Simulation summary

formula & space group & functional & remark & heat of formation [eV/atom] \\
\hline
CdHg7Te8 & R3m & r²SCAN & - & -0.24 \\
Cr2SSe2 & R-3m & r2SCAN+rVV10 & doubtful: it includes the strain energy of another functional's geometry & -0.87 \\
FeCoSe3 & Cmc21 & DFT-LDA & doubtful: it includes the strain energy of another functional's geometry & -0.44 \\
CoIr3Ge2 & P3m1 & r²SCAN & doubtful: it includes the strain energy of another functional's geometry & -0.09 \\